DFT results

FeIr₅ (Cmmm) | HSE06 | cell volume per atom 14 Å3/atom
ordered CdS₀.₂Se₀.₂Te₀.₆ (R3m) | r2SCAN+D3(BJ)-ATM | cell volume per atom 31 Å3/atom
Ca₂MgPd₂ (Immm), +1.6% biaxial strain in the (001) plane | r2SCAN | cell volume per atom 23 Å3/atom
Ti₂N₂Se (P3̄m1) | vdW-DF2 | cell volume per atom 14 Å3/atom